Formula & Symmetry & Theory & Formation energy from the elements [eV per atom] \\
\hline
orthorhombic Sc$_{6}$NbAl$_{5}$ & Immm & r2SCAN & -0.40 \\
tetragonal RbU$_{2}$O$_{5}$F & P4/mmm & r2SCAN+U & -3.33 \\